DFT results

Within r2SCAN, ZrAlSr2S5 (space group Cmc21) is found to have a Zr quadrupolar coupling constant C_Q (absolute value) of 12.7 MHz and a highest Zr NQR frequency of 3.77 MHz. GaRhNiCa2 (space group Imm2) was studied in r2SCAN, where its Ni quadrupolar coupling constant C_Q (absolute value) equals 23.1 MHz, its highest Ni NQR frequency equals 11.7 MHz, its V_zz at the Rh nucleus equals -11.1 ×10²¹ V/m², its Rh-site field-gradient asymmetry parameter equals 0.56, its V_zz at the Ga nucleus equals 11.6 ×10²¹ V/m² and its Ga-site field-gradient asymmetry parameter equals 0.33. Within r2SCAN, Ti4ZnInC2 (space group P-6m2) is found to have an In quadrupolar coupling constant C_Q (absolute value) of 433 MHz, a highest In NQR frequency of 72.2 MHz, a V_zz at the C nucleus of 0.22 ×10²¹ V/m² and a C-site field-gradient asymmetry parameter of 0.00. ZnNiLaCa (space group Amm2) was studied in r2SCAN, where its La quadrupolar coupling constant C_Q (absolute value) equals 20.0 MHz, its highest La NQR frequency equals 4.18 MHz, its V_zz at the Ni nucleus equals -5.83 ×10²¹ V/m², its Ni-site field-gradient asymmetry parameter equals 0.62, its Ni quadrupolar coupling constant C_Q (absolute value) equals 22.8 MHz and its highest Ni NQR frequency equals 12.1 MHz.